Pd (palladium) [Fm3̄m, No. 225], (001) surface plane, thickness t = 11.6 Å by DFT (PBEsol) => average nearest-neighbor distance ⟨dNN⟩ 2.723 Å, slab thickness between the outermost nuclei 9.606 Å, minimum nearest-neighbour distance 2.718 Å
TiP (titanium phosphide) [P6₃/mmc, No. 194], (112̄0) surface plane, thickness t = 6.9 Å by DFT (PBEsol) => average nearest-neighbor distance ⟨dNN⟩ 2.367 Å, slab thickness between the outermost nuclei 5.656 Å, minimum nearest-neighbour distance 2.319 Å
CsCl-type LiAg, (110) surface plane, thickness t = 8.9 Å by r2SCAN meta-GGA => average nearest-neighbor distance ⟨dNN⟩ 2.713 Å, slab thickness between the outermost nuclei 7.291 Å, minimum nearest-neighbour distance 2.670 Å
SiGe₂N₄ [P2₁/m, No. 11], (010) surface plane, thickness t = 4.5 Å by DFT (PBEsol) => average nearest-neighbor distance ⟨dNN⟩ 1.745 Å, slab thickness between the outermost nuclei 3.763 Å, minimum nearest-neighbour distance 1.630 Å
MgCdZn₃Se₅ [Imm2, No. 44], (100) surface plane, thickness t = 8.2 Å by r2SCAN meta-GGA => average nearest-neighbor distance ⟨dNN⟩ 2.446 Å, slab thickness between the outermost nuclei 6.652 Å, minimum nearest-neighbour distance 2.402 Å
B20 CoGe [P213], (001) surface, 6.9 Å film by DFT (PBEsol) => average nearest-neighbor distance ⟨dNN⟩ 2.335 Å, slab thickness between the outermost nuclei 5.438 Å, minimum nearest-neighbour distance 2.299 Å
LiPd₂Sn [Fm3̄m, No. 225], (110) surface plane, thickness t = 4.4 Å by r2SCAN meta-GGA => average nearest-neighbor distance ⟨dNN⟩ 2.680 Å, slab thickness between the outermost nuclei 2.922 Å, minimum nearest-neighbour distance 2.672 Å
Ta₃Ge₅Si [C2, No. 5], (001) surface plane, thickness t = 13.5 Å by DFT (PBE) => average nearest-neighbor distance ⟨dNN⟩ 2.594 Å, slab thickness between the outermost nuclei 12.14 Å, minimum nearest-neighbour distance 2.535 Å